At the HISS level, N_i point defect near the SiO2-on-Si3N4 interface (within amorphous SiO2, 1.7 Å off interface 1, attached to 3 Si in charge state q = +1, to 2 Si in charge state q = -3) (remark: one site in one model; shallow levels aren't counted; includes a wider rearrangement of the stack; the defect moves or rebonds away from this site; its depth differs with its charge) shows a stable charge with the Fermi level at the VBM of amorphous Si3N4 of 1 e and a stable charge with the Fermi level at the CBM of amorphous Si3N4 of -3 e.